Relaxed structures from a DFT study of N substituting for O at the (011) twin boundary in monoclinic HfO2

They can include metastable forms and reference structures, such as a clean host or a free molecule. Learned potentials proposed many of the starting structures, and made any amorphous part.

A periodic cell (Hf108NO215, charge -1), relaxed in r2SCAN:
324
Lattice="9.3556 -7.3571 0 5.9847 7.3571 0 -0.0218 0.1695 32.8333" pbc="T T T"
O 9.642 -6.743 0.23
O 5.399 0.614 0.232
O 10.513 0.614 0.23
O 5.946 -1.964 1.115
O 11.06 -1.964 1.115
O 6.818 5.393 1.116
O 3.026 0.943 1.43
O 8.14 0.943 1.43
O 13.254 0.943 1.43
Hf 9.015 -5.01 1.472
O 8.324 -2.902 1.456
Hf 4.773 2.347 1.472
Hf 9.887 2.347 1.472
O 4.082 4.455 1.455
O 9.196 4.455 1.456
Hf 4.323 -0.873 1.658
Hf 9.437 -0.873 1.658
Hf 14.55 -0.873 1.658
O 10.744 -4.429 2.32
O 6.502 2.928 2.32
O 11.616 2.928 2.32
O 9.55 -6.737 2.693
O 5.308 0.621 2.694
O 10.421 0.621 2.693
Hf 6.779 -2.793 2.969
Hf 11.892 -2.793 2.969
Hf 7.65 4.565 2.969
O 2.704 -0.866 3.204
O 7.818 -0.866 3.204
O 12.931 -0.866 3.204
O 7.914 -4.651 3.369
Hf 2.062 1.167 3.357
Hf 7.175 1.167 3.357
Hf 12.289 1.167 3.357
O 3.672 2.706 3.369
O 8.786 2.706 3.369
O 5.003 -1.906 3.474
O 10.116 -1.906 3.475
O 5.874 5.451 3.474
O 10.342 -5.429 4.918
O 6.101 1.929 4.918
O 11.214 1.928 4.918
O 7.412 -2.734 4.997
O 12.525 -2.734 4.997
O 8.283 4.623 4.997
Hf 3.9 -1.24 5.066
Hf 9.013 -1.24 5.067
Hf 14.127 -1.24 5.066
O 3.234 0.796 5.156
O 8.347 0.796 5.155
O 13.461 0.796 5.155
Hf 8.554 -4.601 5.428
Hf 4.311 2.756 5.428
Hf 9.425 2.756 5.427
O 4.586 -3.007 6.036
O 9.699 -3.007 6.036
O 5.641 -0.65 5.973
O 10.754 -0.65 5.974
O 5.457 4.35 6.036
O 6.512 6.707 5.973
Hf 1.665 0.922 6.672
Hf 6.778 0.922 6.671
Hf 11.892 0.922 6.671
O 6.987 -4.495 6.917
Hf 6.35 -2.45 6.938
Hf 11.464 -2.45 6.938
O 2.745 2.862 6.917
O 7.859 2.862 6.917
Hf 7.222 4.907 6.937
O 2.804 -0.968 7.04
O 7.917 -0.968 7.04
O 13.031 -0.968 7.04
O 9.259 -5.548 7.226
O 5.016 1.809 7.226
O 10.13 1.809 7.225
O 5.211 -1.811 8.506
O 10.324 -1.811 8.507
O 6.082 5.548 8.505
O 2.311 0.962 8.69
O 7.425 0.961 8.69
O 12.538 0.962 8.69
Hf 8.12 -4.909 8.81
O 7.482 -2.865 8.818
O 12.594 -2.865 8.818
Hf 3.877 2.447 8.81
Hf 8.991 2.447 8.809
O 8.352 4.492 8.817
Hf 3.45 -0.923 9.072
Hf 8.564 -0.923 9.072
Hf 13.677 -0.923 9.072
O 9.885 -4.353 9.7
O 5.643 3.004 9.697
O 10.757 3.005 9.697
O 8.83 -6.709 9.76
O 4.588 0.648 9.758
O 9.703 0.648 9.757
Hf 5.918 -2.758 10.319
Hf 11.031 -2.758 10.319
Hf 6.788 4.599 10.317
O 1.881 -0.798 10.579
O 6.993 -0.799 10.579
O 12.108 -0.798 10.579
O 7.058 -4.628 10.736
Hf 1.212 1.238 10.685
Hf 6.327 1.238 10.681
Hf 11.442 1.239 10.681
O 2.814 2.728 10.736
O 7.929 2.726 10.734
O 4.127 -1.93 10.812
O 9.241 -1.927 10.814
O 4.997 5.427 10.811
O 9.464 -5.452 12.261
O 5.22 1.901 12.256
O 10.335 1.902 12.257
O 6.556 -2.711 12.365
O 11.668 -2.71 12.364
Hf 3.054 -1.171 12.387
Hf 8.166 -1.171 12.389
Hf 13.282 -1.168 12.386
O 7.427 4.644 12.361
O 2.408 0.863 12.533
O 7.521 0.861 12.531
O 12.636 0.865 12.531
Hf 7.689 -4.562 12.779
Hf 3.447 2.793 12.776
Hf 8.561 2.792 12.774
O 4.92 -0.627 13.042
O 10.032 -0.623 13.044
O 5.795 6.735 13.032
O 8.844 -2.93 13.409
O 4.599 4.426 13.403
O 9.714 4.424 13.406
Hf 0.791 0.869 14.092
Hf 5.9 0.869 14.087
Hf 11.02 0.874 14.086
O 6.143 -4.456 14.284
O 11.255 -4.453 14.283
Hf 5.446 -2.349 14.29
Hf 10.564 -2.343 14.283
O 2.087 -0.953 14.302
O 7.202 -0.95 14.309
O 12.318 -0.943 14.305
O 7.013 2.897 14.277
Hf 6.318 5.009 14.279
O 8.522 -5.393 14.62
O 4.278 1.964 14.612
O 9.394 1.966 14.615
O 4.834 -0.604 15.501
O 9.948 -0.593 15.504
O 5.701 6.75 15.483
Hf 7.405 -4.621 16.075
O 6.616 -2.695 16.078
O 11.73 -2.682 16.065
Hf 2.952 -1.047 16.134
Hf 8.074 -1.049 16.139
Hf 13.191 -1.047 16.137
O 1.959 0.937 16.144
O 7.059 0.949 16.147
Hf 3.151 2.741 16.064
Hf 8.265 2.74 16.059
O 7.48 4.659 16.062
O 4.006 -2.908 16.248
O 12.179 0.946 16.152
O 4.876 4.45 16.246
O 9.121 -2.899 16.251
O 8.543 -5.394 17.547
O 4.311 1.94 17.517
O 9.408 1.937 17.527
Hf 5.361 -2.545 17.818
Hf 10.488 -2.546 17.813
Hf 6.23 4.802 17.819
O 6.127 -4.52 17.944
O 11.252 -4.497 17.907
O 1.784 -1.058 17.876
O 6.905 -1.032 17.892
O 12.011 -1.032 17.891
O 7.019 2.842 17.943
Hf 0.846 0.863 18.107
Hf 5.923 0.869 18.054
Hf 11.036 0.868 18.054
O 14.628 -0.719 18.245
O 4.417 -0.715 18.253
O 9.518 -0.713 18.252
O 8.897 -3.089 19.027
O 4.644 4.265 19.015
O 9.771 4.256 19.018
Hf 7.688 -4.669 19.394
Hf 3.408 2.635 19.411
Hf 8.563 2.706 19.399
N 2.316 0.811 19.637
O 7.46 0.795 19.613
O 12.544 0.791 19.608
Hf 8.076 -1.253 19.711
Hf 13.194 -1.273 19.704
Hf 2.934 -1.199 19.716
O 6.514 -2.692 19.818
O 11.612 -2.701 19.813
O 7.377 4.662 19.822
O 9.246 -5.849 19.945
O 10.184 1.526 19.915
O 5.11 1.554 19.908
O 4.254 -1.598 21.243
O 9.374 -1.598 21.24
O 5.124 5.737 21.247
O 7.002 -4.662 21.417
O 7.896 2.694 21.419
Hf 1.235 1.231 21.462
Hf 6.32 1.24 21.498
Hf 11.43 1.232 21.494
O 2.796 2.738 21.453
O 6.989 -0.779 21.61
O 12.106 -0.783 21.61
O 1.856 -0.812 21.667
Hf 5.867 -2.735 21.819
Hf 10.999 -2.737 21.826
Hf 6.759 4.622 21.826
O 9.748 -4.282 22.208
O 10.616 3.068 22.229
O 5.525 3.065 22.252
O 8.915 -6.666 22.624
O 4.679 0.699 22.624
O 9.791 0.692 22.628
Hf 8.559 -0.855 23.058
Hf 3.448 -0.847 23.06
Hf 13.681 -0.846 23.058
Hf 8.131 -4.845 23.345
O 7.449 -2.811 23.285
O 12.563 -2.801 23.311
O 8.326 4.534 23.308
Hf 3.878 2.528 23.366
Hf 8.99 2.516 23.368
O 2.325 1.065 23.485
O 7.431 1.058 23.487
O 12.536 1.062 23.481
O 5.084 -1.958 23.653
O 10.193 -1.958 23.655
O 5.952 5.397 23.661
O 9.367 -5.23 24.924
O 5.123 2.121 24.935
O 10.236 2.124 24.93
O 2.782 -0.892 25.1
O 7.896 -0.894 25.098
O 13.012 -0.883 25.102
Hf 6.335 -2.352 25.191
Hf 11.451 -2.344 25.194
Hf 7.206 5.007 25.194
O 6.999 -4.377 25.291
O 2.756 2.983 25.298
O 7.866 2.976 25.302
Hf 1.652 1.025 25.496
Hf 6.764 1.022 25.504
Hf 11.882 1.027 25.5
O 5.535 -0.528 25.948
O 10.648 -0.521 25.947
O 6.408 6.834 25.95
O 4.703 -2.9 26.348
O 9.818 -2.897 26.35
O 5.575 4.458 26.354
Hf 8.576 -4.446 26.738
Hf 4.334 2.91 26.743
Hf 9.446 2.91 26.744
O 8.33 0.95 26.971
O 3.216 0.951 26.968
O 13.445 0.955 26.97
Hf 3.893 -1.064 27.061
Hf 9.008 -1.064 27.061
Hf 14.121 -1.062 27.062
O 7.435 -2.521 27.16
O 12.549 -2.518 27.161
O 8.308 4.836 27.162
O 10.187 -5.585 27.334
O 5.943 1.766 27.341
O 11.059 1.77 27.337
O 5.13 -1.351 28.66
O 10.244 -1.35 28.66
O 6.002 6.008 28.661
O 7.933 -4.485 28.755
O 3.689 2.871 28.756
O 8.804 2.869 28.757
Hf 2.132 1.428 28.851
Hf 7.247 1.426 28.854
Hf 12.361 1.429 28.852
O 2.757 -0.625 28.965
O 7.871 -0.626 28.966
O 12.985 -0.624 28.965
Hf 6.763 -2.517 29.164
Hf 11.876 -2.517 29.165
Hf 7.633 4.84 29.166
O 5.547 -4.085 29.532
O 10.66 -4.085 29.531
O 6.418 3.272 29.532
O 0.686 0.89 30.31
O 5.801 0.889 30.313
O 10.914 0.89 30.312
Hf 4.285 -0.695 30.516
Hf 9.399 -0.695 30.517
Hf 14.512 -0.694 30.517
O 8.308 -2.671 30.625
O 4.066 4.686 30.624
O 9.179 4.686 30.624
O 3.307 1.206 30.678
O 8.421 1.205 30.68
O 13.534 1.207 30.679
Hf 9.083 -4.638 30.754
Hf 4.841 2.718 30.754
Hf 9.955 2.718 30.754
O 5.912 -1.763 31.039
O 11.026 -1.763 31.039
O 6.784 5.595 31.04
O 10.471 -4.271 32.287
O 6.228 3.086 32.287
O 11.341 3.086 32.288
O 3.149 -0.778 32.417
O 8.262 -0.778 32.418
O 13.375 -0.778 32.417
Hf 2.138 1.222 32.437
Hf 7.251 1.222 32.438
Hf 12.365 1.222 32.437
O 7.854 -4.495 32.502
Hf 7.053 -2.573 32.51
Hf 12.166 -2.574 32.51
O 3.612 2.862 32.502
O 8.725 2.863 32.502
Hf 7.925 4.784 32.511

A periodic cell (Hf108NO215, charge -1), relaxed in r2SCAN:
324
Lattice="9.3556 -7.3571 0 5.9847 7.3571 0 -0.0218 0.1695 32.8333" pbc="T T T"
O 9.643 -6.735 0.226
O 5.401 0.621 0.226
O 10.514 0.621 0.227
O 5.947 -1.96 1.113
O 11.061 -1.96 1.113
O 6.818 5.398 1.114
O 3.029 0.941 1.432
O 8.143 0.942 1.431
O 13.256 0.941 1.432
Hf 9.014 -5.007 1.48
O 8.325 -2.898 1.455
Hf 4.772 2.35 1.48
Hf 9.886 2.351 1.48
O 4.083 4.459 1.455
O 9.196 4.459 1.455
Hf 4.324 -0.873 1.662
Hf 9.437 -0.873 1.661
Hf 14.55 -0.873 1.663
O 10.749 -4.428 2.313
O 6.506 2.929 2.313
O 11.62 2.929 2.314
O 9.552 -6.736 2.692
O 5.31 0.621 2.692
O 10.423 0.621 2.693
Hf 6.78 -2.789 2.971
Hf 11.893 -2.789 2.971
Hf 7.65 4.568 2.971
O 2.705 -0.865 3.203
O 7.818 -0.864 3.202
O 12.931 -0.865 3.204
O 7.916 -4.649 3.365
Hf 2.064 1.169 3.358
Hf 7.177 1.169 3.358
Hf 12.29 1.169 3.359
O 3.674 2.708 3.365
O 8.788 2.708 3.365
O 5.003 -1.906 3.471
O 10.116 -1.906 3.47
O 5.873 5.451 3.472
O 10.346 -5.422 4.912
O 6.104 1.936 4.912
O 11.218 1.935 4.914
O 7.415 -2.732 4.992
O 12.528 -2.733 4.993
O 8.285 4.624 4.992
Hf 3.901 -1.237 5.069
Hf 9.017 -1.235 5.068
Hf 14.128 -1.236 5.07
O 8.35 0.802 5.15
O 3.236 0.8 5.151
O 13.464 0.801 5.152
Hf 8.558 -4.596 5.427
Hf 4.315 2.76 5.428
Hf 9.428 2.76 5.428
O 4.588 -3.003 6.034
O 9.702 -3.002 6.033
O 5.645 -0.646 5.964
O 10.761 -0.645 5.962
O 5.458 4.354 6.035
O 6.517 6.711 5.965
Hf 1.667 0.926 6.669
Hf 6.782 0.927 6.668
Hf 11.895 0.927 6.671
O 6.989 -4.49 6.911
Hf 6.354 -2.443 6.935
Hf 11.47 -2.444 6.936
O 2.747 2.865 6.912
O 7.86 2.866 6.913
Hf 7.224 4.911 6.938
O 2.807 -0.965 7.033
O 7.922 -0.96 7.03
O 13.033 -0.962 7.037
O 9.262 -5.543 7.218
O 5.019 1.811 7.218
O 10.13 1.81 7.219
O 5.211 -1.802 8.498
O 10.327 -1.799 8.493
O 6.086 5.556 8.497
O 2.311 0.961 8.683
O 7.427 0.965 8.681
O 12.543 0.972 8.685
Hf 8.124 -4.898 8.806
O 7.486 -2.852 8.801
O 12.597 -2.862 8.809
Hf 3.879 2.449 8.806
Hf 8.992 2.455 8.809
O 8.354 4.497 8.812
Hf 3.45 -0.921 9.069
Hf 8.57 -0.913 9.067
Hf 13.683 -0.918 9.081
O 9.891 -4.347 9.69
O 4.592 0.649 9.746
O 5.644 3.005 9.691
O 10.764 3.017 9.676
O 8.833 -6.697 9.754
O 9.704 0.658 9.753
Hf 11.037 -2.751 10.307
Hf 5.922 -2.746 10.307
Hf 6.781 4.606 10.319
O 1.879 -0.796 10.574
O 6.995 -0.795 10.569
O 12.1 -0.789 10.573
O 7.071 -4.597 10.719
Hf 1.216 1.242 10.677
Hf 6.331 1.24 10.673
Hf 11.451 1.257 10.667
O 2.821 2.719 10.72
O 7.93 2.728 10.73
O 4.127 -1.927 10.812
O 9.244 -1.922 10.803
O 5.007 5.437 10.801
O 5.216 1.88 12.249
O 10.346 1.93 12.24
O 9.473 -5.45 12.26
O 11.661 -2.725 12.329
O 6.544 -2.705 12.358
Hf 3.042 -1.173 12.382
Hf 8.175 -1.164 12.384
Hf 13.256 -1.147 12.41
O 7.43 4.643 12.361
O 2.404 0.858 12.528
O 7.515 0.868 12.524
O 12.652 0.909 12.48
Hf 7.709 -4.542 12.769
Hf 3.451 2.792 12.761
Hf 8.567 2.781 12.775
O 4.904 -0.626 13.045
O 9.993 -0.579 13.041
O 5.786 6.735 13.069
O 8.845 -2.908 13.412
O 4.628 4.391 13.353
O 9.7 4.428 13.429
Hf 0.791 0.871 14.088
Hf 5.898 0.874 14.073
Hf 11.071 0.865 14.059
Hf 5.454 -2.353 14.247
O 6.167 -4.451 14.275
O 11.276 -4.447 14.274
Hf 10.631 -2.31 14.254
O 2.078 -0.946 14.299
O 7.182 -0.94 14.294
N 12.301 -0.934 14.278
O 7.012 2.887 14.28
Hf 6.298 5.005 14.275
O 8.529 -5.387 14.629
O 4.279 1.959 14.618
O 9.4 1.951 14.623
O 9.904 -0.659 15.548
O 4.821 -0.624 15.516
O 5.727 6.743 15.566
Hf 7.407 -4.594 16.072
O 6.556 -2.691 16.056
O 11.671 -2.719 16.101
Hf 2.944 -1.063 16.113
Hf 8.041 -1.069 16.118
Hf 13.136 -1.02 16.063
Hf 3.15 2.745 16.058
Hf 8.276 2.732 16.052
O 7.468 4.651 16.051
O 7.048 0.942 16.166
O 1.946 0.951 16.154
O 12.144 0.984 16.187
O 4.847 4.439 16.232
O 3.957 -2.923 16.316
O 9.014 -2.947 16.383
O 4.291 1.929 17.539
O 8.524 -5.447 17.554
O 9.397 1.927 17.552
Hf 5.36 -2.543 17.816
Hf 10.47 -2.541 17.826
Hf 6.214 4.823 17.769
O 1.813 -1.048 17.884
O 6.915 -1.043 17.904
O 12.026 -1.029 17.896
O 6.151 -4.493 17.967
O 11.248 -4.52 17.964
O 7.004 2.858 17.951
Hf 0.813 0.856 18.053
Hf 5.927 0.867 18.053
Hf 11.041 0.865 18.059
O 4.435 -0.712 18.307
O 9.55 -0.713 18.331
O 5.354 6.641 18.381
O 4.647 4.26 19.008
O 8.917 -3.102 19.095
O 9.781 4.258 19.058
Hf 7.696 -4.663 19.41
Hf 3.442 2.694 19.397
Hf 8.553 2.7 19.398
O 2.338 0.788 19.62
O 7.446 0.8 19.62
O 12.563 0.798 19.626
Hf 2.961 -1.26 19.714
Hf 8.079 -1.255 19.725
Hf 13.195 -1.253 19.707
O 6.519 -2.694 19.84
O 11.635 -2.705 19.832
O 7.394 4.653 19.832
O 9.332 -5.813 19.93
O 5.081 1.543 19.924
O 10.194 1.547 19.932
O 4.256 -1.603 21.256
O 9.375 -1.596 21.265
O 5.117 5.731 21.259
O 7.019 -4.667 21.431
O 2.779 2.689 21.425
O 7.89 2.689 21.428
Hf 1.204 1.236 21.5
Hf 6.315 1.239 21.501
Hf 11.428 1.238 21.502
O 1.872 -0.781 21.619
O 6.991 -0.775 21.623
O 12.101 -0.778 21.619
Hf 5.877 -2.735 21.83
Hf 10.993 -2.735 21.827
Hf 6.751 4.62 21.825
O 9.757 -4.287 22.247
O 5.514 3.068 22.246
O 10.627 3.072 22.248
O 8.916 -6.662 22.627
O 4.674 0.697 22.631
O 9.79 0.699 22.638
Hf 13.672 -0.852 23.066
Hf 3.445 -0.849 23.067
Hf 8.561 -0.846 23.072
O 7.45 -2.809 23.298
O 12.562 -2.811 23.297
O 8.322 4.548 23.297
Hf 8.117 -4.837 23.37
Hf 3.874 2.52 23.37
Hf 8.988 2.522 23.372
O 2.315 1.06 23.491
O 7.428 1.062 23.493
O 12.542 1.061 23.492
O 10.198 -1.95 23.662
O 5.085 -1.946 23.661
O 5.957 5.409 23.659
O 9.361 -5.236 24.932
O 5.118 2.123 24.933
O 10.233 2.124 24.934
O 2.78 -0.89 25.103
O 7.894 -0.89 25.105
O 13.007 -0.892 25.102
Hf 6.332 -2.347 25.202
Hf 11.445 -2.348 25.202
Hf 7.203 5.01 25.201
O 6.996 -4.374 25.296
O 2.753 2.982 25.296
O 7.867 2.983 25.297
Hf 1.648 1.024 25.509
Hf 6.761 1.025 25.509
Hf 11.875 1.024 25.508
O 5.533 -0.523 25.956
O 10.646 -0.523 25.955
O 6.404 6.833 25.955
O 4.699 -2.897 26.352
O 9.812 -2.898 26.352
O 5.57 4.46 26.351
Hf 8.572 -4.446 26.748
Hf 4.33 2.912 26.748
Hf 9.444 2.912 26.749
O 3.215 0.953 26.971
O 8.328 0.954 26.972
O 13.441 0.953 26.97
Hf 3.89 -1.063 27.07
Hf 9.004 -1.062 27.07
Hf 14.117 -1.063 27.069
O 7.432 -2.519 27.164
O 12.546 -2.519 27.164
O 8.304 4.839 27.164
O 10.186 -5.585 27.338
O 5.943 1.773 27.338
O 11.057 1.773 27.338
O 5.127 -1.352 28.662
O 10.241 -1.352 28.662
O 5.998 6.005 28.661
O 7.93 -4.485 28.757
O 3.688 2.872 28.758
O 8.801 2.873 28.758
Hf 2.131 1.429 28.858
Hf 7.244 1.43 28.858
Hf 12.357 1.429 28.857
O 2.756 -0.623 28.967
O 7.87 -0.623 28.966
O 12.983 -0.623 28.966
Hf 6.759 -2.516 29.171
Hf 11.873 -2.516 29.171
Hf 7.631 4.841 29.171
O 5.543 -4.083 29.529
O 10.656 -4.083 29.529
O 6.414 3.274 29.529
O 0.68 0.89 30.303
O 5.793 0.89 30.304
O 10.907 0.89 30.304
Hf 4.283 -0.692 30.522
Hf 9.396 -0.692 30.522
Hf 14.51 -0.692 30.522
O 8.307 -2.672 30.626
O 4.065 4.685 30.626
O 9.179 4.685 30.626
O 3.303 1.21 30.681
O 8.417 1.209 30.681
O 13.53 1.209 30.681
Hf 9.084 -4.638 30.76
Hf 4.842 2.719 30.76
Hf 9.956 2.719 30.76
O 5.913 -1.759 31.039
O 11.027 -1.759 31.039
O 6.785 5.599 31.039
O 10.481 -4.266 32.277
O 6.239 3.092 32.278
O 11.352 3.091 32.278
O 3.149 -0.776 32.415
O 8.263 -0.776 32.415
O 13.376 -0.776 32.415
Hf 2.141 1.224 32.444
Hf 7.254 1.224 32.444
Hf 12.368 1.224 32.445
O 7.86 -4.493 32.507
Hf 7.052 -2.575 32.513
Hf 12.166 -2.574 32.513
O 3.618 2.864 32.507
O 8.731 2.864 32.507
Hf 7.923 4.783 32.513
